Computed values

Formula & System & Theory & Remark & Result \\
\hline
C atom replacing Si at the coincident-lattice interface between tetragonal MoSi$_{2}$(110) and the (001) face of TiN & interfacial solute density of one atom per 1.06 nm², 6:12 surface cells in coincidence at 1.7°, TiN side strained by 2.7% and -3.8% & RPBE & the same calculation in r2SCAN missed its lab check; an idealized interface, with no sites tried inside the TiN & Rice-Wang change in work of separation per solute atom, solute on the MoSi$_{2}$ fracture surface (negative if embrittling) 0.49 eV \\
Ni at the coincidence interface of Cu(111) with O-terminated α-quartz SiO2(0001) & one solute atom per 0.66 nm², matched at 4:1 surface cells, rotated by 0°, SiO2 strained by 2.8% and 2.8% & RPBE & the same calculation in r2SCAN missed its lab check; an idealized interface, with no sites tried inside the SiO2; the conductor would break within itself first; the bare oxygen-rich face may have a lower form & change in ideal work of separation per segregant atom, Rice-Wang thermodynamic model, segregant on the Cu fracture surface (negative if embrittling) -0.08 eV \\
Zn substituting for Rh at the Σ3 (111)[1-10] symmetric tilt grain boundary in RhAl with the CsCl structure & 0.61 nm² per solute atom & DFT-r2SCAN & not checked against measurements; the fracture surfaces are metastable & Rice-Wang change in cleavage work per impurity atom (negative when embrittling), impurity at its minimum-energy site on either cleaved surface -1.22 eV; change in work of separation per unit area (solute at its most stable site on either fracture surface) -0.32 J/m²; free-surface segregation energy ΔE$_{seg}$^FS in RhAl, relative to the solute on a substitutional bulk site, for the most stable site on either fracture surface (negative = segregation favored) -2.54 eV \\
C impurity at the bcc-W Σ19(116)[1-10] STGB & 0.62 nm² per solute atom & DFT-r2SCAN & only its sign was checked against measurements; the host has moments that may be an artifact & Δ(2γ_int) per solute atom in the Rice-Wang model, solute in the as-cleaved position (negative = embrittling) -0.25 eV; change in ideal work of separation per area, solute remaining where cleavage leaves it -0.06 J/m² \\
substitutional W on Ni sites at the Σ11 (113)[1-10] symmetric tilt grain boundary of fluorite-type NiSi$_{2}$ & 0.72 nm² per solute atom & DFT-PBEsol & not checked against measurements; the cut leaves faces that lie above the crystal's plain ones & Rice-Wang change in cleavage work per impurity atom (negative when embrittling), impurity at its minimum-energy site on either cleaved surface 0.74 eV \\
Ge at the Σ13 (31-40) symmetric tilt grain boundary about [0001] in hcp Ru & 0.83 nm² per solute atom & RPBE & only its sign in r2SCAN was checked against measurements; the host has moments that may be an artifact & Rice-Wang change in cleavage work per impurity atom (negative when embrittling), impurity at its minimum-energy site on either cleaved surface -1.04 eV \\
substitutional P on a Si site at the C54 TiSi$_{2}$(001)/Ti-terminated TiN(111) coincidence interface & 1.38 nm² per solute atom, 7:19 coincidence of surface unit cells, 4.2° in-plane rotation, strain in TiN of -3.1% and -3.6%, a-axis shortest and c-axis longest & RPBE & the same calculation in r2SCAN missed its lab check; an idealized interface, with no sites tried inside the TiN; the host has moments that may be an artifact; the interface was relaxed in a higher electronic state; the conductor would break within itself first & Rice-Wang change in work of separation per solute atom, solute on the TiSi$_{2}$ fracture surface (negative if embrittling) 0.01 eV \\
Zn at the Mo(110)/TiN(001) coincidence interface & interfacial solute density of one atom per 0.84 nm², 12:10 surface cells in coincidence at 26.2°, TiN side strained by -1.9% and -4.1% & RPBE & the same calculation in r2SCAN missed its lab check; an idealized interface, with no sites tried inside the TiN; the fracture surfaces are metastable & Rice-Wang change in work of separation per solute atom, solute on the TiN fracture surface (negative if embrittling) 0.74 eV \\
Co substituting for Al at the coincidence interface of Al-terminated θ-CuAl2(001) with O-terminated α-quartz SiO2(0001) & one solute atom per 1.08 nm², matched at 3:5 surface cells, rotated by 15°, SiO2 strained by 3.5% and -0.4% & DFT-PBEsol & the same calculation in r2SCAN missed its lab check; an idealized interface, with no sites tried inside the SiO2; the partner has distorted; the fracture surfaces are metastable; may depend strongly on the coverage; the conductor would break within itself first; the bare oxygen-rich face may have a lower form & Rice-Wang change in work of separation per solute atom, solute on the CuAl$_{2}$ fracture surface (negative if embrittling) 0.56 eV \\
tantalum substituted for aluminum at the coincidence-site-lattice (CSL) interface of NiAl(110) and Ru(0001) & 1 solute per 0.93 nm², 8:15 surface unit cell match, twist angle 30°, Ru strain -0.2% and -2.2% & RPBE & the same calculation in r2SCAN missed its lab check; an idealized interface, with no sites tried inside the Ru; the conductor would break within itself first & Rice-Wang change in work of separation per solute atom, solute on the NiAl fracture surface (negative if embrittling) 0.24 eV \\
W substituting for Si at the coincidence interface of Si-terminated CoSi2(111) with N-terminated WC-type TaN(0001) & one solute atom per 0.86 nm², matched at 7:12 surface cells, rotated by 10.9°, TaN strained by -2.2% and -2.2% & DFT-r2SCAN & this method missed its lab check; an idealized interface, with no sites tried inside the TaN; a lower structure may exist; the clean interface may be only metastable; the conductor would break within itself first; the fracture surfaces are metastable & Rice-Wang change in work of separation per solute atom, solute on the TaN fracture surface (negative if embrittling) 0.47 eV; change in work of separation per unit area, solute on the TaN fracture surface 0.09 J/m² \\
Al-substituting Cu at the [001] symmetric tilt Σ5 (210) grain boundary in CsCl-type RuAl & 1.19 nm² per solute atom & RPBE & not checked against measurements & Rice-Wang change in cleavage work per impurity atom (negative when embrittling), impurity at its minimum-energy site on either cleaved surface -0.21 eV \\
Sn at the coincidence interface of Ru(0001) with bcc Ta(110) & one solute atom per 0.76 nm², matched at 6:5 surface cells, rotated by 19.5°, Ta strained by 0.2% and -1.8% & DFT-r2SCAN & this method missed its lab check; an idealized interface, with no sites tried inside the Ta; the conductor would break within itself first & change in ideal work of separation per segregant atom, Rice-Wang thermodynamic model, segregant on the Ru fracture surface (negative if embrittling) -2.08 eV; change in ideal work of separation per area, solute remaining on the Ru surface -0.44 J/m² \\
P on the Si site at the Si-terminated CoSi$_{2}$(111)/Si-terminated 3C-SiC(111) coincidence interface & interfacial solute density of one atom per 1.10 nm², 9:13 surface cells in coincidence at 13.9°, SiC side strained by 1.5% and 1.5% & RPBE & the same calculation in r2SCAN missed its lab check; an idealized interface, with no sites tried inside the SiC; includes a transfer of charge that parted faces wouldn't have & Rice-Wang change in work of separation per solute atom, solute on the SiC fracture surface (negative if embrittling) -0.34 eV \\
Mn_Ti at the (113) twin boundary in C54 TiSi$_{2}$ & areal solute density 1/0.72 nm⁻², indices referred to a cell with a < b < c & DFT-PBEsol & not checked against measurements; the fracture surfaces are metastable & Δ(2γ_int) per solute atom in the Rice-Wang model, solute in the as-cleaved position (negative = embrittling) 0.64 eV \\
Re at the Σ5 symmetric tilt grain boundary on the (210) plane with [001] tilt axis in fcc Cu & 0.86 nm² per solute atom & DFT-PBEsol & only its sign in r2SCAN was checked against measurements & Rice-Wang change in cleavage work per impurity atom (negative when embrittling), impurity at its minimum-energy site on either cleaved surface -0.17 eV \\
Cl at the coincidence boundary between Ru (0001) and WC-prototype TaN (0001) terminated by N & interfacial solute density of one atom per 1.01 nm², 16:13 surface cells in coincidence at 13.9°, TaN side strained by 2.2% and 2.2% & RPBE & the same calculation in r2SCAN missed its lab check; an idealized interface, with no sites tried inside the TaN; the fracture surfaces are metastable & change in ideal work of separation per segregant atom, Rice-Wang thermodynamic model, segregant on the Ru fracture surface (negative if embrittling) -3.86 eV \\
Mn-for-Ru substitution at the CSL interface of RuAl(110) and TiN(111) (N-terminated) & interfacial solute density of one atom per 1.64 nm², 13:21 surface cells in coincidence at 11.3°, TiN side strained by 1.7% and -1.2% & DFT-PBEsol & the same calculation in r2SCAN missed its lab check; an idealized interface, with no sites tried inside the TiN & Rice-Wang change in work of separation per solute atom, solute on the TiN fracture surface (negative if embrittling) -0.34 eV \\
Si at the Cu(111)/Ta-terminated rock-salt TaN(111) coincidence interface & interfacial solute density of one atom per 0.72 nm², 13:9 surface cells in coincidence at 13.9°, TaN side strained by -2.3% and -2.3% & RPBE & the same calculation in r2SCAN missed its lab check; an idealized interface, with no sites tried inside the TaN; the partner has distorted; the conductor would break within itself first & Rice-Wang change in work of separation per solute atom, solute on the TaN fracture surface (negative if embrittling) 0.08 eV \\
Si on an Al site at the metastable structure of the coincident-site interface of θ-CuAl$_{2}$(001) (Al termination) with WC-type TaN(0001) (Ta termination) & interfacial solute density of one atom per 1.08 nm², 3:15 surface cells in coincidence at 15°, TaN side strained by 0.1% and -3.7% & DFT-PBEsol & the same calculation in r2SCAN missed its lab check; an idealized interface, with no sites tried inside the TaN; the clean interface may be only metastable; the fracture surfaces are metastable; the conductor would break within itself first & Rice-Wang change in work of separation per solute atom, solute on the TaN fracture surface (negative if embrittling) -0.54 eV \\
B segregant at the Al-terminated Cu(111)/α-Al$_{2}$O$_{3}$(0001) coincidence interface & interfacial solute density of one atom per 0.72 nm², 13:4 surface cells in coincidence at 13.9°, Al$_{2}$O$_{3}$ side strained by -4.2% and -4.2% & DFT-r2SCAN & this method missed its lab check; an idealized interface, with no sites tried inside the Al2O3; the cell's two interfaces act on each other across the thin layer; a lower, rearranged form isn't counted; the fracture surfaces are metastable & change in ideal work of separation per segregant atom, Rice-Wang thermodynamic model, segregant on the Cu fracture surface (negative if embrittling) 1.12 eV; change in ideal work of separation per area, solute remaining on the Cu surface 0.25 J/m² \\
Ru-for-Si substitution at the (114)[1-10] symmetric tilt grain boundary in WSi$_{2}$ with the C11b structure & 0.82 nm² per solute atom & DFT-PBEsol & not checked against measurements; the fracture surfaces are metastable & Δ(2γ_int) per solute atom in the Rice-Wang model, solute in the as-cleaved position (negative = embrittling) 1.24 eV \\
interstitial O at the (10-11) twin boundary in TaN with the WC structure & 0.90 nm² per solute atom & DFT-PBEsol & not checked against measurements & Rice-Wang change in cleavage work per impurity atom (negative when embrittling), impurity at its minimum-energy site on either cleaved surface -2.67 eV \\
Mo on Cu sites at the (211) twin boundary in θ-CuAl$_{2}$ & 0.74 nm² per solute atom & RPBE & not checked against measurements; may depend strongly on the coverage & Rice-Wang change in cleavage work per impurity atom (negative when embrittling), impurity at its minimum-energy site on either cleaved surface 0.07 eV \\
B substituting for Si at the B20 CoSi(001)/N-terminated TiN(111) coincidence interface & interfacial solute density of one atom per 1.15 nm², 6:15 surface cells in coincidence at 0°, TiN side strained by 1.5% and -2.4% & RPBE & the same calculation in r2SCAN missed its lab check; an idealized interface, with no sites tried inside the TiN; the host has moments that may be an artifact; the interface was relaxed in a higher electronic state & Rice-Wang change in work of separation per solute atom, solute on the CoSi fracture surface (negative if embrittling) 0.59 eV \\
P at the coincidence boundary between Cu (111) and hexagonal wurtzite AlN (0001) terminated by Al & interfacial solute density of one atom per 0.72 nm², 13:9 surface cells in coincidence at 13.9°, AlN side strained by -2.2% and -2.2% & DFT-PBEsol & the same calculation in r2SCAN missed its lab check; an idealized interface, with no sites tried inside the AlN; the conductor would break within itself first; includes a transfer of charge that parted faces wouldn't have & Rice-Wang change in work of separation per solute atom, solute on the AlN fracture surface (negative if embrittling) -1.59 eV \\
P replacing Ni at the coincidence-site interface joining the (110) face of NiAl to the N-terminated (000-1) face of wurtzite AlN & interfacial solute density of one atom per 0.93 nm², 8:11 surface cells in coincidence at 12.4°, AlN side strained by 3.7% and -2.7% & DFT-PBEsol & the same calculation in r2SCAN missed its lab check; an idealized interface, with no sites tried inside the AlN; the conductor would break within itself first & Rice-Wang change in work of separation per solute atom, solute on the NiAl fracture surface (negative if embrittling) -0.79 eV \\
Al substituting for Mo at the tetragonal MoSi$_{2}$(110)/N-terminated WC-type TaN(0001) coincidence interface & interfacial solute density of one atom per 0.71 nm², 4:9 surface cells in coincidence at 0.1°, TaN side strained by 2.8% and 2.5% & DFT-r2SCAN & this method missed its lab check; an idealized interface, with no sites tried inside the TaN; a lower, rearranged form isn't counted; may not be fully relaxed; the host has moments that may be an artifact; the fracture surfaces are metastable & Rice-Wang change in work of separation per solute atom, solute on the MoSi$_{2}$ fracture surface (negative if embrittling) -0.20 eV; change in work of separation per unit area, solute on the MoSi$_{2}$ fracture surface -0.05 J/m² \\
Bi solute at the Σ17 (530)[001] symmetrical tilt GB in bcc Mo & 0.87 nm² per solute atom & RPBE & only its sign in r2SCAN was checked against measurements & Rice-Wang change in cleavage work per impurity atom (negative when embrittling), impurity at its minimum-energy site on either cleaved surface -3.21 eV \\
Si in the Σ5 (001) twist grain boundary of FCC Al & 0.80 nm² per solute atom & RPBE & only its sign in r2SCAN was checked against measurements & Δ(2γ_int) per solute atom in the Rice-Wang model, solute in the as-cleaved position (negative = embrittling) 0.00 eV \\
silicon on Ni sites in the NiAl(110) / Ta-terminated WC-type TaN(0001) coincidence interface & interfacial solute density of one atom per 1.51 nm², 13:20 surface cells in coincidence at 16.1°, TaN side strained by 1.5% and -0.6% & RPBE & the same calculation in r2SCAN missed its lab check; an idealized interface, with no sites tried inside the TaN; the conductor would break within itself first & Rice-Wang change in work of separation per solute atom, solute on the TaN fracture surface (negative if embrittling) -0.37 eV \\
Nb at the coincidence interface of Cu(111) with N-terminated TiN(111) & one solute atom per 0.66 nm², matched at 4:3 surface cells, rotated by 30°, TiN strained by -2.4% and -2.4% & RPBE & the same calculation in r2SCAN missed its lab check; an idealized interface, with no sites tried inside the TiN; may depend strongly on the coverage; the two sides sheared, so it depends on the coverage & change in ideal work of separation per segregant atom, Rice-Wang thermodynamic model, segregant on the Cu fracture surface (negative if embrittling) 2.50 eV \\